DFT-PBEsol gives δ1-MoN (remark: without LO-TO splitting) a highest zone-center phonon frequency of 510 cm-1. DFT-PBEsol predicts that SrCu<sub>2</sub>O<sub>3</sub> (Cmmm, orthorhombic) (1.5 GPa) (remark: without LO-TO splitting) has a highest zone-center phonon frequency of 614 cm-1. PET-MAD-S 1.6 (machine-learned potential) gives W<sub>3</sub>MoO<sub>12</sub> (Pmm2, orthorhombic) (+1.6% equibiaxial strain in (001), other strain components zero) (remark: without LO-TO splitting) a highest zone-center phonon frequency of 943 cm-1. MACE-MPA-0+D3(BJ) (machine-learned potential) predicts that RbLiNb<sub>2</sub>O<sub>6</sub> (R3, rhombohedral) (remark: without LO-TO splitting) has a highest zone-center phonon frequency of 758 cm-1.